C12H10Cl2CdN2O4 in P-1 by HSE06+D3(BJ) -> E_form -0.4 eV per atom
Cu3Bi in R-3m by PBEsol -> E_form 0.1 eV per atom